DFT results

formula; case; theory; remark; log10 of the equilibrium fractional coverage by the intact molecule, ignoring reactions (250 °C)
methylated amorphous SiO₂ as a model for SiOCH, with 2.8 Si–CH₃ nm⁻² and 1.4 OH nm⁻²; bis(N,N'-diisopropylacetamidinato)cobalt adsorbed, 10 Pa gas pressure, 1.45 nm² cell; transition-state theory on r2SCAN+rVV10; "not checked against measurements; one patch of a glass that a learned potential made; the slab may have a lower form"; -6.4